r²SCAN shifted to the HSE06 gap gives GdIrZn4 [F-43m] an optical absorption coefficient for vertical transitions at a wavelength of 589 nm of 49 per μm and an ideal solar conversion efficiency of a 0.5 micron thick PV cell without phonon-assisted absorption of 22.3 %.
r²SCAN shifted to the HSE06 gap predicts that Nb3Sb2Te5 [I-43m] has an optical absorption coefficient for vertical transitions at a wavelength of 589 nm of 28 per μm and an ideal solar conversion efficiency of a 0.5 micron thick PV cell without phonon-assisted absorption of 25.1 %.
r²SCAN+rVV10 shifted to the HSE06 gap gives PbSe2 [Pa-3] an optical absorption coefficient for vertical transitions at a wavelength of 589 nm of 18 per μm and an ideal solar conversion efficiency of a 0.5 micron thick PV cell without phonon-assisted absorption of 22.2 %.
r²SCAN+rVV10 shifted to the HSE06 gap predicts that K3BiTe3 [P213] has an optical absorption coefficient for vertical transitions at a wavelength of 589 nm of 0.00 per μm and an ideal solar conversion efficiency of a 0.5 micron thick PV cell without phonon-assisted absorption of 18.4 %.